{"formula": "a-InGaZnO (In:Ga:Zn = 3:2:1)", "case": "H atom (neighbours Ga at 1.63 Å (which has 3 O), Zn at 1.83 Å (4 O); nearest O at 2.59 and 2.61 Å) at an O vacancy holding one H (charge -1; as H on metal; the missing O was bonded to 1 In, 1 Ga and 1 Zn; nearest metals Zn at 1.9 Å, Ga at 1.9 Å, In at 2.2 Å, Ga at 3.2 Å and In at 3.7 Å)", "xc": "HSE06 on r2SCAN geometries", "remark": "such values missed their lab check, which had only other elements; a learned potential made the glass; metals trap two of the electrons, and in HSE06 such forms are almost never as stable as charge +1", "C_Q(²H) [MHz]": 0.077, "asymmetry parameter η of the electric field gradient tensor": 0.12}
{"formula": "SiF₃N(CH₃)₂* → N(CH₃)₂* + SiF₃* on Si-terminated RhSi(011) (MnP-type, b < a < c)", "xc": "harmonic transition-state theory on rev-vdW-DF2", "remark": "this method missed its lab check on barriers", "log10 of the probability of reaction per surface impingement from the gas at 300 °C": -0.4}
{"formula": "diffusion of the pair of substitutional Ru and a vacancy on Al sites along the Σ5 (310)[001] symmetric tilt grain boundary in CsCl-type RhAl", "xc": "RPBE", "remark": "not checked against measurements; not relaxed in its magnetic state", "barrier height for diffusive migration along [001] [eV]": 0.68}
{"formula": "F-terminated monoclinic HfO₂(001) (7.6 bridging F/nm²)", "case": "Cl atom (bonded to B, and to Hf of the surface) of intact adsorbed BCl3, surface coverage 0.95 nm⁻²", "xc": "r2SCAN ΔSCF on r2SCAN+rVV10 geometries", "remark": "not checked against measurements; one of several forms of this termination; the surface is metastable, as it has a lower form; partly dissociated, with a bond stretched by over 18%", "chemical shift ΔE_b of the chlorine 2p3/2 binding energy relative to chlorine bonded to boron in BCl₃ vapour [eV]": -2.48, "initial-state contribution to the Cl 2p3/2 core-level shift relative to Cl bonded to B in gas-phase BCl₃ [eV]": -0.77, "screening contribution to the Cl 2p3/2 binding energy shift with respect to Cl bound to B in gaseous BCl₃ [eV]": -1.71}
{"formula": "O1 Zn1", "case": "Si_Zn–Hᵢ, total magnetization (μB): 1 for q = +2, 0 for q = +1", "xc": "DD-r2SCAN", "remark": "one charge is never the lowest (negative U); the pair isn't bound at some charges; from an extrapolated curve; such barriers missed their lab check, and real ones can be far lower", "classical barrier for hole capture at charge state +1 (configuration-coordinate diagram) [eV]": 0.00}
{"formula": "amorphous In-Zn oxide (In:Zn = 5:1)", "case": "In atom (neighbours O at 2.05, 2.13, 2.15, 2.20, 2.30 and 2.34 Å; nearest metal In at 3.06 Å), defect-free, quenched sample 5", "xc": "HSE06 ΔSCF on r2SCAN geometries", "remark": "not checked against measurements; a learned potential made the glass", "In 3d chemical shift in binding energy, referenced to the average of all In sites in the defect-free film [eV]": 0.03}
{"formula": "amorphous In-Ga-Zn oxide (In:Ga:Zn = 1:3:2)", "case": "H atom (neighbours Ga at 1.55 Å (which has 3 O); nearest O at 2.32 and 2.51 Å) at interstitial H (charge -1; as H on metal; nearest metals Ga at 1.6 Å, Zn at 2.3 Å, Zn at 2.4 Å, Ga at 2.7 Å and Zn at 3.1 Å)", "xc": "HSE06 on r2SCAN geometries", "remark": "such values missed their lab check, which had only other elements; a learned potential made the glass; usually not the lowest form at this charge", "C_Q(²H) [MHz]": 0.077, "asymmetry parameter η of the electric field gradient tensor": 0.03}
{"formula": "uncovered (110) face of tungsten", "case": "C atom (in C2H6Al; bonded to 3 H and Al, and to W of the surface) of the adsorbed product of the step AlHMe2 → AlMe2* + H*, surface coverage 0.88 nm⁻²", "xc": "r2SCAN on r2SCAN+rVV10 geometries", "remark": "the product may have lower forms", "atoms-in-molecules (AIM) charge on C in the ground state [e]": -0.76, "q_Bader(C) with the core hole (hole charge included) [e]": -1.40, "Bader electrons gained by the adsorbate upon core-hole creation (overestimates the charge transfer)": 0.66}
{"formula": "perovskite modification of PbTiO₃", "case": "pseudomorphic (110) layer, equibiaxial strain 0%, crystal symmetry P1", "xc": "PBEsol", "remark": "not checked against measurements", "total-energy difference (strained minus stress-free cell) [meV per formula unit]": 29.0, "avg. in-plane stress (tensile +, compressive −) [GPa]": 2.4}
{"formula": "anatase-phase TiO₂ (space group I41/amd) with 6.25% of the Ti atoms replaced by Hf (1.8×10²¹ cm⁻³)", "case": "non-SOC calculation, ordered array of neutral impurities, host at its undoped r2SCAN lattice constants", "xc": "HSE06 on r2SCAN geometries", "remark": "not checked against measurements", "CB group velocity divided by that of the pristine host, corrected for supercell folding and taken at the level one electron per impurity atom would reach": 1.02, "spectral weight of the unfolded conduction band at the level corresponding to one electron per dopant [%]": 93, "site-projected CB weight on Hf (at the filling level for 1 electron/dopant) [%]": 0.5, "host CB weight on the substitution site before doping (at E_F for one electron per dopant) [%]": 6.0}
{"formula": "the reaction AlH2I* → AlHI* + H* on Al/Cu-terminated θ-CuAl2(101)", "xc": "rev-vdW-DF2", "stretched Al-H bond length in the TS geometry (bond breaking) [Å]": 2.32, "magnitude of the TS imaginary frequency with the slab atoms held fixed [cm-1]": 83, "total net Bader charge of the adsorbed species in the TS geometry [e]": -0.48, "ZPE correction to the forward barrier [eV]": -0.05}
{"formula": "a-InGaZnO (In:Ga:Zn = 1:2:1)", "case": "Zn atom (bonded to 4 O; 3.02 Å from the defect) at an O vacancy (charge +2; the missing O was bonded to 1 In and 2 Ga; nearest metals In at 2.4 Å, Ga at 2.4 Å, Zn at 2.7 Å, Zn at 2.8 Å and Zn at 3.0 Å)", "xc": "HSE06 on r2SCAN geometries", "remark": "such values missed their lab check; a learned potential made the glass", "⁶⁷Zn quadrupole coupling constant (C_Q) [MHz]": 19.4}
{"formula": "amorphous InGaZnO₄ cooled from the melt at 3 K/ps", "case": "O atom (bonded to 1 In, 1 Ga and 1 Zn; 3.46 Å from the defect) at an O vacancy (charge 0; the missing O was bonded to 1 In, 1 Ga and 1 Zn; nearest metals Zn at 1.5 Å, In at 1.6 Å, Ga at 2.6 Å, Ga at 3.3 Å and In at 3.7 Å)", "xc": "r²SCAN", "remark": "not checked against measurements; a learned potential made the glass; with the core hole its sign may differ", "O 1s XPS binding energy shift (initial-state approximation) referenced to the mean of all O sites in the defect-free film [eV]": 0.32, "initial-state ΔBE(O 1s) vs. the same atom without the defect [eV]": -0.20}
{"formula": "bare monoclinic ZrO2(-111)", "case": "I atom (bonded to Hf, and to Zr of the surface; I-Hf 2.95 Å, I-surface Zr 3.06 Å) of intact adsorbed HfI4, coverage 0.75 per nm²", "xc": "HSE06 ΔSCF on r2SCAN+rVV10 geometries", "remark": "not checked against measurements", "chemical shift ΔE_b of the iodine 3d5/2 binding energy relative to iodine bonded to hafnium in HfI₄ vapour [eV]": -1.96}
{"formula": "α-cristobalite SiO2(101) with 4.9 single silanols per nm²", "case": "reaction O-SiHMe(OEt)* + O3 → O-SiMe(OEt)(OOOH)* (oxidant's insertion; following O-H* + SiHMe(OEt)2 → O-SiHMe(OEt)* + EtOH; the grafted Si is bonded to one O of the surface), 1.63 nm² cell", "xc": "ωB97M-V//r2SCAN+rVV10", "remark": "not checked against measurements; one determinant describes ozone poorly", "transition-state energy relative to the adsorbed state [eV]": 0.69, "TS energy vs. separated reactants [eV]": 0.41, "reverse barrier [eV]": 4.52, "effective energy barrier (largest climb from any state to any later state on the path) [eV]": 0.69}
{"formula": "reaction Pt(CH3)2(CO)2* → Pt(CH2)(CH3)(CO)2* + H* on Si-terminated PtSi(011) (axes b < a < c) precovered with 2.5 H per nm²", "case": "1.58 nm² surface supercell", "xc": "rev-vdW-DF2", "remark": "this method missed its lab check on clean surfaces' barriers; it may split as it lands", "E_a from the adsorbed reactant [eV]": 1.34}
{"formula": "SiH₃CH₃* → SiH₂CH₃* + H* on Co/Si-terminated CoSi(100) with 6.8 preadsorbed CH₃ per nm²", "case": "1.17 nm² surface supercell", "xc": "RPBE//rev-vdW-DF2", "remark": "the layer rearranges into a higher form than its reference, and a lower one may exist; the reactant is unbound in this method, so this means little", "E_a from the adsorbed reactant [eV]": 0.22}
{"formula": "aqueous [Hf(HPO4)(OH)(H2O)4]⁺", "case": "pentagonal bipyramidal, singlet, ligand bound by 2 phosphoryl O, protonated at phosphoryl O; ligand, in any protonation state: phosphate", "xc": "B3LYP-D4/C-PCM with no outer waters", "O-H bond distance (most positive H) [Å]": 0.972, "zero-point energy [kJ/mol]": 360.8, "CN_Hf": 7}
{"formula": "aqueous conversion of [Zr(P2O7)(H2O)6] (square antiprismatic, singlet, ligand bound by 2 phosphoryl O) to [Zr(HP2O7)(OH)(H2O)3] (pentagonal bipyramidal, singlet, ligand bound by 3 phosphoryl O, protonated at phosphoryl O)", "case": "balanced by liquid water; ligand, in any protonation state: pyrophosphate", "xc": "r2SCAN-D4/SMD//B3LYP-D4 with no outer waters", "remark": "not checked against measurements", "change in standard Gibbs free energy at 25 °C [kJ/mol]": -12.0}
{"formula": "elementary step SiH₃CH₃* → SiH₂CH₃* + H* on NiSi₂(111) (Si termination) with CO pre-adsorbed at 7.8 per nm²", "case": "1.15 nm² surface supercell", "xc": "r2SCAN+rVV10//rev-vdW-DF2", "remark": "the same calculation in rev-vdW-DF2 missed its lab check on clean surfaces' barriers; the layer has a lower arrangement that the search missed; the surface itself rearranges; the layer is metastable", "transition-state level on the energy profile, with the gas-phase reactant as zero [eV]": 0.13}
{"formula": "4H-SiC", "case": "Ge_Si–V_Si, at two h-type Si lattice sites, spin moment 2 μB in the 0 charge state and 3 μB in the -1 charge state, the 0 state being metastable rather than the lowest-energy form", "xc": "r²SCAN", "remark": "the same atoms are lower as another defect; may be a broken-symmetry spin state; the pair isn't bound at some charges; such barriers missed their lab check, and real ones can be far lower", "classical barrier for hole capture at charge state -1 (configuration-coordinate diagram) [eV]": 0.53, "E_b (Marcus), hole capture, q = -1 [eV]": 0.50}
{"formula": "bare RuAl(110)", "case": "ordered monolayer of the phosphonic acid C8H19O3P (R-PO(OH)2 → RPO3* + H2, R = octyl)", "xc": "r2SCAN+rVV10 on rev-vdW-DF2 geometries", "remark": "this kind of calculation missed its lab check; r2SCAN+rVV10's magnetism here may be an artefact; at one density or more, the molecules pull a cation off the surface, and may etch it", "surface coverage giving the lowest energy per molecule, out of 3.19 and 3.99 [molecules/nm²]": 3.19}
{"formula": "intermediate of the gas-phase ligand exchange Nb((CH3)3CN)(N(CH3)2)3 + AlH(CH3)2 → NbH((CH3)3CN)(N(CH3)2)2 + Al(N(CH3)2)(CH3)2", "case": "spin multiplicity 1, containing both the breaking and the forming bonds", "xc": "PBE0-D3(BJ)//ωB97X-D3(BJ)", "remark": "not checked against measurements", "H(298 K) − ΣH(free reactants, 298 K) [kJ/mol]": -152.9}
{"formula": "O vacancy with added N near the interface of monoclinic HfO₂(001) on amorphous SiO₂", "case": "interface 1, 5.9 Å deep in the monoclinic HfO₂", "xc": "HISS", "remark": "one site in one model; not checked against measurements", "passivation reaction energy (negative if exothermic) exchanging atoms with N2 molecules (Fermi level at mid-gap of monoclinic HfO2) [eV]": 0.54, "passivation reaction energy (negative if exothermic) from NH3, releasing 3/2 H2 (Fermi level at mid-gap of monoclinic HfO2) [eV]": 1.77}
{"formula": "B1 N1", "sg": "F4̄3m", "case": "Fe_B, μ_tot(q = +1) = 4 μB, μ_tot(q = 0) = 5 μB, q = +1 in a metastable atomic configuration", "xc": "HISS", "remark": "a lower electronic state was found", "configuration-coordinate difference ΔQ between the q = +1 and q = 0 equilibrium geometries [amu^½ Å]": 0.52, "maximum displacement of any atom between the q = +1 and q = 0 geometries [Å]": 0.05}
{"formula": "reaction Ni(dmap)2* + O* → Ni(CH3N(CH3)CH2C(CH3)O)(dmap)* + OH* on Ni(111)", "case": "dmap: 1-dimethylamino-2-propoxide", "xc": "RPBE//rev-vdW-DF2", "remark": "this method puts whole depositions too far uphill", "energy of reaction with all species adsorbed separately [eV]": 0.26}
{"formula": "amorphous SiBCN with 8 at.% H (Si₂₈B₂₄N₅₄C₈H₁₀ model)", "case": "reaction B-C + HBr → B-Br + H-C of one molecule with one B-C bond, at one 1.61 Å bond picked for a low transition state and for a low product, with the attacked B bonded to 2 N and 1 C, and the leaving C to 4 B at angles of 109°, 111° and 118° to the bond", "xc": "r2SCAN on r2SCAN+rVV10 geometries", "remark": "not checked against measurements; the glass is a bond-switching model; this glass's gap and easiest reactions may be those of defects", "pre-reaction complex (PRC) formation energy from the free gas molecule and the empty glass host [eV]": -0.40}
{"formula": "1T-HfS2", "sg": "P-3m1", "case": "interstitial Ru", "xc": "G0W0 from r2SCAN + r2SCAN+rVV10 relaxation energies", "remark": "a lower state may be missing; less sure for a partly filled d or f shell; a charge may not be stable; a doubtful quasiparticle; not converged with the cell's size; not checked against measurements", "(-/2-) charge transition level above the VBM [eV]": 2.00}
{"formula": "Mg1 O1", "case": "Ga_Mg–V_O, most stable geometry for each charge state", "xc": "DD-r2SCAN", "remark": "not checked against measurements", "(0/-) charge transition level above the VBM [eV]": 7.44, "linear pressure coefficient of ε(0/-1) − E_VBM [meV/GPa]": 50, "pressure dependence of the (0/-1) level depth below E_C, d(E_C − E_T)/dP [meV/GPa]": 14}
{"formula": "Al1 N2 Ti1", "sg": "I4₁/amd", "case": "bound S–vacancy pair, with the vacancy on the Ti site,", "xc": "RPBE on rescaled r2SCAN geometries", "remark": "not checked against measurements; the small cell strains the interstitial, raising its energy; the lone vacancy reconstructs, with one Al atom moved from its own site to a site of Ti", "log10 of the vacancy concentration per host atom required to trap 50% of the S at 100 °C": -16.9, "log10 of the vacancy concentration per host atom required to trap 50% of the S at 400 °C": -9.3, "log10 of the vacancy concentration per host atom required to trap 50% of the S at 800 °C": -5.8}
{"formula": "a-SiOₓ (x = 1.75, Si₄₀O₇₀ model)", "case": "reaction Si-O + H2 → Si-H + H-O of one molecule with one Si-O bond, one site chosen for a low TS energy: bond length 1.65 Å, Si under attack bound to 3 O and 1 Si, departing O bound to 2 Si, ∠Si–O–Si = 135°", "xc": "rev-vdW-DF2 on r2SCAN+rVV10 geometries", "remark": "the same calculation in r2SCAN+rVV10 missed its lab check on reaction energies; the glass is a bond-switching model", "energy change on reaction, starting from the free gas and the gas-free glass (negative when favoured) [eV]": 0.58}
{"formula": "surface obtained by adding 1.2 F atoms per nm² to bare Mo(110)", "case": "recoil ejection of Mo from the surface, surface-normal outward recoil, E_r = 8.21 eV, Mo with 10 Mo-Mo / 1 Mo-F bonds to the surface, 1.48 Å below the topmost atom, lateral cell 0.84 nm², 0 K, one trajectory", "xc": "r2SCAN molecular dynamics", "kinetic energy of Mo along the surface normal at t = 14.31 fs [eV]": 7.11, "kinetic energy of Mo along the surface normal at t = 26.78 fs [eV]": 5.62, "kinetic energy of Mo along the surface normal at t = 43.57 fs [eV]": 4.41, "kinetic energy of Mo along the surface normal at t = 62.48 fs [eV]": 3.32, "kinetic energy of Mo along the surface normal at t = 82.1 fs [eV]": 2.40, "kinetic energy of Mo along the surface normal at t = 108.25 fs [eV]": 1.58}